Simulation summary

Compound, Space group, Case, Method, Remark, Result
Mo2W2Cr9, R3m, -, HSEsol, -, density of states within about 0.4 eV of the Fermi level 0.674 states/eV per atom; energy of mixing from W4Cr9 and Mo4Cr9 in the R-3m structure -0.609 meV/atom
Hf2ZnN, R-3m, "(11-20) surface, 9.6 Å film", DFT-LDA, doubtful: it includes the strain energy of another functional's geometry, surface energy 2.58 J/m²
ordered Cs0.5K0.5PtO2, Pm, -, r2SCAN meta-GGA, -, density of states within about 0.4 eV of the Fermi level 0.520 states/eV per atom
SrAg2SbAs, P4/nmm, "(100) facet, d_slab = 6.9 Å", r2SCAN meta-GGA, doubtful, density of states within about 0.2 eV of the Fermi level 0.501 states/eV per atom
Sr2ZnTe2F2, P-4m2, "substitutional bromine impurity at the fluorine site (site 2 of 2), substitution level 1/8", HSE06 hybrid DFT, -, calculated widest gap near the Fermi level 2.543 eV; calculated gap between filled and empty levels 2.543 eV
Nb13W3, Amm2, "neutral Nb vacancy (site 7 of 7), 32-atom cell", HISS, -, density of states within about 0.4 eV of the Fermi level 0.909 states/eV per atom
NbMo5PtAg, Pmm2, "neutral molybdenum antisite on the silver site, 32-atom supercell, referenced to the pure elements", SOGGA11, doubtful: it includes the strain energy of another functional's geometry, formation energy -1.52 eV
TaNiAl2, -, "(110)-oriented film, ca. 8 Å thick, in the ordered crystal's own setting", optB88-vdW, -, density of states within about 0.2 eV of the Fermi level 0.508 states/eV per atom
B5P2AsSb2, Imm2, -, AM05, -, calculated widest gap near the Fermi level 0.456 eV; calculated gap between filled and empty levels 0.456 eV
ReGa3, P4_2/mnm, "(100) facet, d_slab = 6.5 Å", r2SCAN meta-GGA, -, density of states within about 0.2 eV of the Fermi level 0.437 states/eV per atom
CaTiSb2, R3m, "(11-20) facet, d_slab = 6.0 Å", DFT (PBEsol), -, surface energy 0.82 J/m²
TiHf6Zr2, Amm2, -, BLYP, doubtful: it includes the strain energy of another functional's geometry, energy of mixing from TiZr8 and TiHf8 in the P6/mmm structure -10.36 meV/atom